In the lab, unstrained AgAlSe2 (chalcopyrite, I-42d) shows a band gap of 2.55 eV. HSE predicts that chalcopyrite AgAlSe$_2$ (I-42d, tetragonal) (uniaxial [100] strain of -2%) has a calculated minimum direct energy gap of 2.328 eV.
rVV10 predicts that PbSc$_2$S$_4$ (R-3m, rhombohedral) has a calculated minimum direct energy gap of 1.835 eV.
DFT-LDA gives CsSnFBr$_2$ (P2$_1$/m, monoclinic) (under 1.5 GPa pressure) a calculated minimum direct energy gap of 2.620 eV.
HSE gives Mg$_2$V$_2$O$_7$ (P-1, triclinic) (+1.6% axial strain along [100] at fixed cross-section) a calculated minimum direct energy gap of 4.331 eV.
rVV10 predicts that W$_3$MoSe$_8$ (P-6m2, hexagonal) (under biaxial strain of -2.4% in the (0001) plane) has a calculated minimum direct energy gap of 1.381 eV.
DD-PBE0 predicts that CsVCl$_6$ (R-3, rhombohedral) has a calculated minimum direct energy gap of 2.631 eV.
TASK predicts that Sb$_4$AlNAs$_4$ (I-4, tetragonal) (uniaxial [110] strain of +1%) (remark: doubtful: the gap is so narrow that the bands may be crossed or inverted) has a calculated minimum direct energy gap of 0.338 eV.
In experiments on AlP (cubic, F-43m), the smallest direct gap is 3.6 eV (4.2 K, at Γ point). DFT-LDA gives wurtzite AlP (P63mc) a calculated minimum direct energy gap of 2.309 eV.